Computed values

gaseous InMe2(CH2SiMe3), name: dimethyl(trimethylsilylmethyl)indium by binary-encounter-Bethe (BEB) theory on G0W0 levels//ωB97X-D3(BJ) (remark: not checked against measurements) → ⟨σ_ion v⟩ for Maxwellian electrons at kT_e = 2 eV 8.1e-16 m³/s, ⟨σ_ion v⟩ for Maxwellian electrons at kT_e = 3 eV 6.3e-15 m³/s, ⟨σ_ion v⟩ for Maxwellian electrons at kT_e = 5 eV 4e-14 m³/s, ⟨σ_ion v⟩ for Maxwellian electrons at kT_e = 10 eV 2e-13 m³/s
gaseous AsH2(SH), name: (sulfanyl)arsine by binary-encounter-Bethe (BEB) theory on G0W0 levels//ωB97X-D3(BJ) (remark: not checked against measurements) → ⟨σ_ion v⟩ for Maxwellian electrons at kT_e = 2 eV 3.8e-16 m³/s, ⟨σ_ion v⟩ for Maxwellian electrons at kT_e = 3 eV 2.9e-15 m³/s, ⟨σ_ion v⟩ for Maxwellian electrons at kT_e = 5 eV 1.7e-14 m³/s, ⟨σ_ion v⟩ for Maxwellian electrons at kT_e = 10 eV 7.9e-14 m³/s